Simulation summary

PbRuTeO6 in P312, neutral Pb interstitial, 27-atom cell, from the pure elements
functional: MACE-MPA-0 (machine-learned potential)
defect formation energy: 0.71 eV